Computed values

compound  symmetry  system  theory  result
monoclinic As2Se3  P21/c  P on As's site, on the 4e site with 3 Se neighbours at a mean 2.42 Å  hybrid DFT (HSE06)  distance from the P atom to its nearest neighbour, Se (charge 0) 2.28 Å; displacement of the P atom from the lattice site (charge 0) 0.12 Å
α-germanium(II) selenide  Pnma  point defect P_Ge  DD-RSH-CAM  distance from the P atom to its nearest neighbour, Se (charge +1) 2.28 Å; displacement of the P atom from the lattice site (charge +1) 0.41 Å; distance from the P atom to its nearest neighbour, Se (charge -1) 2.28 Å; displacement of the P atom from the lattice site (charge -1) 0.77 Å